Within GW (G0W0 from r2SCAN), tetragonal strontium thioaluminate (I422) (+0.8% isotropic strain within the (110) plane) is found to have a calculated band gap of 5.75 eV.
triclinic MgBi2F12 (magnesium bismuth fluoride) (P-1) was studied in rVV10, where its volume equals 13.9 Å³/atom.
Within r2SCAN+D3(BJ), Al3GaP2As2 (Amm2) (remark: without LO-TO splitting) is found to have a highest zone-center phonon frequency of 430 cm-1.
orthorhombic intermetallic TaAl (Immm) was studied in r²SCAN, where its density equals 9.990 g/cm³, its mean distance to the nearest neighbour equals 2.695 Å, its lattice constant a equals 2.878 Å, its lattice constant b equals 5.280 Å, its lattice constant c equals 9.099 Å and its mean distance from the Al site to its 8 nearest neighbours equals 2.791 Å.